Computed values

Th2GeH3 in P-3m1 was studied in r2SCAN meta-GGA, where its energy of formation equals -0.63 eV/atom.
Within r2SCAN+rVV10, SrEuMgH6 in P3m1 is found to have an energy of formation of -0.56 eV/atom.
Within r2SCAN meta-GGA, LuZn4 in I4/mmm is found to have an energy of formation of -0.29 eV/atom.
Mn2SiN4 in Fd-3m was studied in r2SCAN meta-GGA, where its energy of formation equals -0.73 eV/atom.
K2NiCl2F2 in I4/mmm was studied in r2SCAN meta-GGA, where its energy of formation equals -2.25 eV/atom.
Ni2Ir3Be in P4/mmm was studied in r2SCAN meta-GGA, where its energy of formation equals -0.11 eV/atom.
Within r2SCAN meta-GGA, TlThF5 in C2/m is found to have an energy of formation of -3.73 eV/atom.
Li2FeC in P6/mmm (no spin) was studied in r2SCAN meta-GGA, where its energy of formation equals 0.52 eV/atom.